Simulation summary

[PET-OMAD-S (machine-learned potential)] Pd3La3TlGa2 (P-6): ΔE_f = -0.68 eV per atom
[PET-OMat-S+D3(BJ) (machine-learned potential)] monoclinic Bi4Sb2Te9 (#12): ΔE_f = -0.19 eV per atom
[DFT-PBEsol] Cs2Cu2Br5I (Fmm2) (remark: doubtful: it includes the strain energy of another functional's geometry): ΔE_f = -1.03 eV per atom
[DFT-PBE] TaAs (P63/mmc): ΔE_f = -0.46 eV per atom
[DFT-PBE] orthorhombic Pt3Co3FeMn (#47) (remark: doubtful): ΔE_f = -0.14 eV per atom
[r2SCAN+D4] trigonal ordered In0.75Ga0.25Te0.5Se0.5 (#156) (remark: doubtful: it includes the strain energy of another functional's geometry): ΔE_f = -0.50 eV per atom
[DFT-PBE] cubic ordered Ta0.5Nb0.5C (#227): ΔE_f = -0.64 eV per atom
[DFT-PBE] cubic ordered Ba0.5Sr0.5NbO3 (#225) (remark: doubtful: it includes the strain energy of another functional's geometry): ΔE_f = -2.84 eV per atom
[rev-vdW-DF2] trigonal SnMoTe4 (#156): ΔE_f = 0.04 eV per atom
[PBE+D3(BJ)] cubic In3Te4 (#227) (remark: doubtful: it includes the strain energy of another functional's geometry): ΔE_f = -0.19 eV per atom
[DFT-PBE] rhombohedral ordered GaP0.4As0.6 (#160): ΔE_f = -0.37 eV per atom
[WC] rhombohedral PbBaCl6 (#166) (remark: doubtful: it includes the strain energy of another functional's geometry): ΔE_f = -1.38 eV per atom
[SevenNet-l3i5 (machine-learned potential)] monoclinic ZnSiO3 (zinc metasilicate) (#8): ΔE_f = -1.96 eV per atom [experiment: ZnSiO3 (phase not stated): formation enthalpy -2.612 eV/atom (298 K)]
[LAK] monoclinic SnSi5Ge5C (#8) (remark: doubtful: it includes the strain energy of another functional's geometry): ΔE_f = 0.16 eV per atom
[RPBE] GePdNi2Si4 (Pm): ΔE_f = -0.14 eV per atom
[DFT-PBE] SrCd2Sb2 (P-3m1): ΔE_f = -0.52 eV per atom
[DFT-PBE] rhombohedral MnMo (#166) (remark: not the ground state; doubtful): ΔE_f = 0.34 eV per atom
[PET-OMat-S (machine-learned potential)] monoclinic ordered In0.25Ga0.75P0.75As0.25 (#8): ΔE_f = -0.33 eV per atom
[DFT-PBE] hexagonal CoNbB (#189): ΔE_f = -0.54 eV per atom
[SevenNet-0 (machine-learned potential)] trigonal B2NP (#156) (remark: doubtful: it includes the strain energy of another functional's geometry): ΔE_f = -0.25 eV per atom
[PET-OMat-S (machine-learned potential)] hexagonal Al5Co3Ni2 (#187): ΔE_f = 0.05 eV per atom
[DFT-r2SCAN] cubic BiMg3 (#221): ΔE_f = -0.11 eV per atom
[WC] YScGaN3 (Imm2) (remark: doubtful: it includes the strain energy of another functional's geometry): ΔE_f = -1.51 eV per atom
[SevenNet-0 (machine-learned potential)] hexagonal GaAu2Gd2As (#187): ΔE_f = -0.92 eV per atom